Calculated properties

formula, symmetry, method, calculated band gap [eV]
Tl2AgPdF6, I4/m, HSE06, 0.30
La4Al2O9, "P21/c, no. 14", HSE06, 5.84